[PBEsol] KAuC2 (space group P4/mmm), (110)-oriented surface, 14.9 Å film: ionization energy = 4.93 eV
[PBEsol] Rb2P2MnS6 (space group P2_1/c), (010)-oriented surface, 6.1 Å film: ionization energy = 3.83 eV